Computed values

Calculations on a thin film exposing the (0001) face of NiRe3 (film thickness ~9 Å) with revPBE yield a work function Φ of 5.19 eV.

With HSEsol, we obtain for a sheet of HfZrS2Te2 a calculated band gap E_g of 0.00 eV.